Computed values

r2SCAN predicts that KZn4SbO7 (P63mc) (at 300 K) has an a-axis phonon thermal conductivity κph of 4.8 W/(m K), a b-axis lattice thermal conductivity of 4.8 W/(m K) and a c-axis phonon thermal conductivity kph of 4.5 W/(m K).
r2SCAN+rVV10 gives KHo2CuSe4 (#63) a specific heat at constant volume at 298 K of 0.257 kJ/(kg K).